Computed values

bare Ru(0001), surface Ru atom (bonded to 9 Ru, and to Ga of the adsorbate; level with the adsorbate-free surface's top heavy atom; one of 3 alike) beside the adsorbed product of the step GaMe3 → GaMe2* + Me*, coverage 0.99 per nm²; r2SCAN ΔSCF on r2SCAN+rVV10 geometries (remark: its lab check passed, but had no case like this; the product may have lower forms); binding energy of the Ru 3d5/2 photoemission line (zero at the Fermi level, calibrated using one measured line) 279.66 eV; ΔEB(Ru 3d5/2) relative to the substrate line -0.33 eV; Ru 3d5/2 initial-state shift vs. the substrate line -0.28 eV; final-state relaxation term in BE(Ru 3d5/2) − BE(substrate Ru 3d5/2) -0.05 eV
bare (110) face of RuAl, surface Ru atom (bonded to 6 Al and 4 Ru, and to O of the adsorbate; 0.1 Å above the adsorbate-free surface's top heavy atom; one of 2 alike) beside reacted W(CO)6 (split into C4O4W (on Al and Ru) and 2 × CO (on Ru)), surface concentration Γ = 1.00 nm⁻²; r2SCAN ΔSCF on r2SCAN+rVV10 geometries (remark: its lab check passed, but had no case like this; its calibration, in a metal, may not carry over; other products may be lower); binding energy of the Ru 3d5/2 photoemission line (zero at the Fermi level, calibrated using one measured line) 278.67 eV